Calculated properties

- Ir(111), with a quarter layer of O in fcc hollows (2×2), C atom (in C5H5; bonded to H and 2 C, and to Ir of the surface; one of 5 alike) of the adsorbed product of the step RuCp2 → Ru(C5H5)* + C5H5*, coverage 0.98 per nm²: r2SCAN+rVV10 (remark: the product may have lower forms) d_C-H 1.08 Å, shortest C-C bond distance 1.42 Å, upper end of the C–C bond-length range 1.49 Å, adsorbate–surface C–Ir bond length 2.22 Å, height above the topmost non-hydrogen atom of the adsorbate-free surface 0.9 Å
- amorphous HfO2/amorphous InGaZn4O7 heterostructure, O atom (bonded to 3 Hf at 2.08 to 2.22 Å; 3.9 Å from the defect's centre; 1.7 Å into the amorphous HfO2 from the interface) at an O vacancy with 2 N in place of 2 O beside it (charge 0; 1.1 Å into the amorphous InGaZn4O7 from the interface) in a stack: r2SCAN ΔSCF on HSE06 geometries (remark: atoms' shifts narrowly missed their lab check; one small model of the interface; includes a wider rearrangement of the stack) XPS binding-energy shift of O 1s from the same atom's defect-free value -0.01 eV
- the gas-phase dissociative ionization e⁻ + Cu(nacnac)(NH3) → Cu(NH3)⁺ + nacnac + 2 e⁻, nacnac: N,N'-dimethyl-2,4-pentanediiminato: r2SCAN-D4//ωB97X-D3(BJ) (remark: not checked against measurements) thermodynamic threshold (T = 0 K) 9.84 eV
- clean Au(111) single-crystal surface, ordered monolayer of the thiol C12H10S (R-SH → RS* + ½ H2, R = biphenyl-4-yl), molecular coverage 4.58 nm⁻², 2 per periodic cell: rev-vdW-DF2 (remark: without the metal adatoms that real thiolates bind; without the herringbone reconstruction) average number of bonds to the surface 2.5 per molecule, average adsorbate–substrate bond length d(S–Au) 2.60 Å
- the reaction Co(CH2CHCH2)* → Co(CH2CHCH)* + H* on Co/Si-terminated CoSi(100): rev-vdW-DF2 (remark: this method puts whole depositions too far uphill) energy of reaction with all species adsorbed separately 0.50 eV
- monoclinic P21/c Hf0.75Zr0.25O2 with 3.12% cation-site Ba doping and 1.56% of O sites vacant for charge compensation, fully relaxed, single Hf23Zr8BaO63 SQS: DFT-HSE06 (remark: not checked against measurements) computed E_g (counting any defect levels) 5.46 eV
- bixbyite indium(III) oxide (Ia-3), Sn_In-V_In complex, charge -1, spin 1/2, on the In site with 6 O at a mean 2.18 Å and the In site with 6 O at a mean 2.19 Å, about C1 symmetry, nucleus: O with 3 In at 2.10 to 2.13 Å, 3.04 Å from the atom with the most spin: PBEsol on HSE06 geometries (remark: this charge is never the stable one) a_iso(¹⁷O) -11.1 MHz, anisotropic part b of the ¹⁷O hyperfine interaction (A∥ = a_iso + 2b) -20.6 MHz, nuclear quadrupole coupling constant of ¹⁷O 1.40 MHz, spin-up minus spin-down electron count in the atom's Voronoi cell 0.139 electrons
- clean (0001) facet of Co, MoO2Cl2 adsorbed on a full inhibitor layer of butanethiol (bound by BuSH → C4H9S* + ½ H2; 6.1 per nm²), 1.47 nm² surface unit cell: transition-state theory on optB88-vdW//r2SCAN+rVV10 (remark: not checked against measurements; with estimated vibrations) log10 of the molecular desorption rate constant in s⁻¹ at 250 °C 12.2
- arsenic selenide (As2Se3) (C2/m), H_i, using elemental reference phases for the atomic chemical potentials: r2SCAN+rVV10 with HSE06 band edges (remark: a lower state may be missing; not checked against measurements) defect formation energy at mid-gap 0.55 eV, most stable charge state with the Fermi level at midgap 1 e
- rock-salt magnesium oxide, Cr_Mg: DFT-HSE06 (remark: this method missed its lab check on levels) ZPL (h⁺ capture at q = 0) 4.46 eV, reorganization energy for hole capture by the q = 0 defect 1.62 eV, average phonon energy ⟨ħω⟩ for hole trapping at a defect of charge 0 70 meV, lower bound on the electron–phonon coupling strength (Huang–Rhys S) for hole capture at defect charge 0 23.2, classical nonradiative hole-trapping barrier (defect charge 0 before capture) 1.25 eV, peak emission energy E_em for hole capture at charge 0 (if radiative) 2.84 eV
- LuSi (Cmcm), interstitial C: r2SCAN + defect scattering theory (remark: not checked against measurements) orientationally averaged specific residual resistivity (dilute limit) 40.6 μΩ cm per at.%, Δρ_0,a/c in the dilute limit 62.1 μΩ cm per at.%, dρ_0,b/dc (c → 0) 49.6 μΩ cm per at.%, dilute-limit defect resistivity per at.% for current along c 10.0 μΩ cm per at.%
- loss of O from cyclo[CH(O)CHCHCHCHCH](a) to yield C6H6(a) + O(a) on Ru(10-11): harmonic transition-state theory on r2SCAN+rVV10//rev-vdW-DF2 (remark: the same calculation in rev-vdW-DF2 missed its lab check on barriers) log10 k_f(200 °C) in s⁻¹ 7.9, log10 k_f(300 °C) in s⁻¹ 8.9, log10 k_f(400 °C) in s⁻¹ 9.5, base-10 logarithm of the per-site reverse rate constant in s⁻¹ at 300 °C and unit coverages -2.4
- W/a-Al2O3/W junction with (110)-oriented electrodes, Al atom (bonded to 3 O at 1.76 to 2.05 Å and 2 W at 2.62 to 3.13 Å; 2.3 Å into the amorphous Al2O3 from the electrode's outer plane) in a stack: r2SCAN ΔSCF (remark: atoms' shifts narrowly missed their lab check; one small model of the interface; the stack has a lower, rebuilt form; the shift's zero is unsure by a few tenths of an eV; the frozen core made Al's shifts 12% off in test molecules) core-level shift (CLS) of Al 2p from its mean binding energy in amorphous Al2O3 between 3 and 5.5 Å from the metal -1.60 eV
- hydrolytic Si–N scission by the acid H3O⁺(aq) in a Si(NH2)2F-NHSiH3 cluster representing silicon nitride, no further explicit waters, etchant at 1 mol/L, associative path: DLPNO-CCSD(T)/CBS//B3LYP-D4 plus ωB97M-V/SMD solvation (remark: this method missed its lab check; with so few waters the separated reactants lie too high, so the etchant seems too reactive) ΔG(separated reactants → product complex) at 25 °C -84.5 kJ/mol
- the Si-rich antiphase boundary on (1 1 1) with displacement vector 1/2[1 0 0] in fluorite NiSi2: RPBE (remark: not checked against measurements) γ_APB, Δμ_Si = 0 relative to elemental Si 0.815 J/m^2
- N_O in amorphous In-Ga-Zn-O (In:Ga:Zn = 2:1:2), on the oxygen site formerly bound to gallium at 1.94 Å, zinc at 1.98 and 1.99 Å and indium at 2.22 Å, Fermi energy at the conduction band edge, with respect to ½N2 and ½O2: DFT-r2SCAN (remark: a learned potential made the glass; not checked against measurements, and a related check on crystals missed; one site in one model) defect formation energy E^f[X^q] for q = -1 4.26 eV
- the gas-phase dissociative electron attachment e⁻ + ScH2 → ScH⁻ + H: r2SCAN-D4//ωB97X-D3(BJ) (remark: not checked against measurements) thermodynamic threshold (T = 0 K) 2.07 eV
- HN(CH3)2 adsorbed on Cu(111): optB88-vdW//rev-vdW-DF2 (remark: the same calculation in rev-vdW-DF2 missed its lab check) adsorption energy (negative values indicate binding) -0.93 eV, energy of formation from CH4(g), NH3(g) and H2(g) 0.95 eV
- Ta4N3 (I4/mmm), Ru_Ta, ordered alloy, lowest-energy inequivalent site, rich limits from the pure elements or spontaneous vacancy formation, competing phases ignored: DFT-r2SCAN (remark: not checked against measurements) Ru impurity formation energy in the Ta-rich limit, referenced to bulk Ru 1.92 eV, Ru impurity formation energy in the N-rich limit, referenced to bulk Ru 1.64 eV
- H-elimination step cyclo[CH2CH2CH2CH2CH]* → cyclo[CH2CH2CH2CHCH]* + H* on a RhAl(110) slab with Al/Rh termination: rev-vdW-DF2 d(C–H) at the transition state for the bond being cleaved 1.35 Å, imaginary frequency of the transition state (magnitude, rigid slab) 267 cm-1, Bader charge on the adsorbate in the transition state (net) -0.10 e, ZPVE correction to the forward barrier height -0.11 eV
- perovskite-type SrTiO3, (001) film clamped to the lattice of SrNbO3, space group Ima2: r2SCAN+rVV10 (remark: not checked against measurements) effective CN of Ti atoms 5.1, maximum Ti displacement from the ideal position 0.21 Å, maximum O displacement from the ideal position 0.19 Å
- Nb3Si2 (P4/mbm), r²SCAN geometry: LAK + Boltzmann transport with a constant mean free path (remark: not checked against measurements) transverse ordinary magnetoresistance Δρ/ρ_0 (three-axis mean, B × mean free path = 100 T·nm) 1.9 %, transverse ordinary magnetoresistance Δρ/ρ_0 (three-axis mean, B × mean free path = 1000 T·nm) 37 %, ordinary (orbital) longitudinal magnetoresistance averaged over three axes at a field–mean-free-path product of 100 T nm 0.83 %, ordinary (orbital) longitudinal magnetoresistance averaged over three axes at a field–mean-free-path product of 1000 T nm 12 %
- α-Al2O3 (surface orientation (0001), no adsorbates), ordered monolayer of the sulfonic acid C10H5F17O3S (R-SO3H → RSO3* + H*, R = 1H,1H,2H,2H-perfluorodecyl, H* on a surface anion), molecular coverage 2.04 nm⁻², 2 per periodic cell: BEEF-vdW on rev-vdW-DF2 geometries (remark: not checked against measurements; a surface atom has sunk, which raises the work function, and another form may be as low) per-molecule reaction energy ΔE_r (from the uncoated surface and gaseous reactant, ΔE_r < 0 favorable) -3.46 eV
- single-layer MoS2 with 8.6 adsorbed O atoms per nm², surface unit cell of 1.40 nm²: r2SCAN+rVV10 (remark: a rebuilt layer, which a real surface needn't reach) valence band maximum of the slab relative to vacuum -7.01 eV, vacuum-aligned CBM energy of the slab -6.82 eV
- gaseous MoCl4(OtBu), name: (tert-butoxo)tetrachloromolybdenum: ωB97M-V//ωB97X-D3(BJ) positive-ion energy change on relaxing from the neutral's geometry (ion undergoes rearrangement) -0.70 eV
- abstraction reaction GaF3 + SiH3 → GaF2 + SiH3F in the gas phase: transition-state theory with Eckart tunneling on CCSD(T)//ωB97X-D3(BJ) (remark: this method's rates of abstraction were about tenfold off measurements; overstated, as the saddle lies below the reactants; its basis overbinds saddles with such heavy atoms, so the barrier is probably too low) log10(k_∞/cm³ molecule⁻¹ s⁻¹) at 100 °C -9.8, log10(k_∞/cm³ molecule⁻¹ s⁻¹) at 200 °C -10.3, log10(k_∞/cm³ molecule⁻¹ s⁻¹) at 300 °C -10.7, log10(k_∞/cm³ molecule⁻¹ s⁻¹) at 400 °C -11.0
- [Ce(SO4)(OH)(H2O)6] species in an aqueous medium, dodecahedral, doublet, ligand bound by 1 sulfuryl O; ligand, in any protonation state: sulfate: ωB97M-V/SMD//B3LYP-D4 with no outer waters Wiberg bond order from Ce to the ligand's sulfuryl O 0.41, Wiberg bond order of the Ce–hydroxide bond 0.84, minimum Ce–water Wiberg bond order 0.23, largest Wiberg index between cerium and any aqua ligand 0.27
- amorphous InGaZnO4 generated with a cooling rate of 3 K/ps, O atom (bonded to 2 In and 1 Ga at 1.85 to 2.13 Å), quenched, defect-free, sample ID 8: LAK on r2SCAN geometries (remark: such values missed their lab check; a learned potential made the glass) ¹⁷O NMR quadrupolar coupling parameter C_Q 2.86 MHz
- clean Si(111)-2×2 with adatoms, reaction Ge2H6(g) → GeH3* + GeH3* (dissociative adsorption; GeH3 goes to the Si rest atom and GeH3 to the Si adatom) at an adatom and the nearest rest atom (bare Si and bare Si), 1.54 nm² cell: r2SCAN+rVV10 TS bond distance Ge-Si, shorter of the two bonds formed in the reaction 2.89 Å, distance between Ge and Si at the transition state, the longer of two bonds the reaction forms 2.95 Å, d(Ge–Ge) at the TS (bond cleaved) 2.59 Å, lower bound on the TS imaginary frequency 154 cm-1
- clean (110) facet of W, bis(ethylbenzene)molybdenum adsorbed on a full inhibitor layer of pyridine (bound by pyridine → C5H4N* + ½ H2; 4.7 per nm²), 1.48 nm² surface unit cell: r2SCAN+rVV10 closest-contact distance r_min from adsorbate H to inhibitor H 2.15 Å, vertical distance of the precursor's Mo above the undisturbed layer's highest heavy atom 3.4 Å, Bader net charge of the adsorbate 0.02 e
- HfO2 (polar orthorhombic, No. 29) doped with Lu and Nb on 12.5% and 12.5% of the cation sites respectively, σ = 0, Hf24Lu4Nb4O64 SQS (one configuration), monodomain, direction 1 = longest axis, direction 3 = +P defined from the fluorite structure: r2SCAN+rVV10 electronic (clamped-ion) part of the piezoelectric coefficient e33 0.63 C/m², internal-strain contribution to the piezoelectric constant e33 -2.10 C/m², clamped-ion elastic stiffness C33 443 GPa
- gas-phase reaction ZrCl2Br2⁻ → ZrCl2Br⁻ + Br: ωB97M-V//ωB97X-D3(BJ) (remark: not checked against measurements; a ground state's spin is unsure; spin-contaminated) energy change on dissociation at 0 K 4.44 eV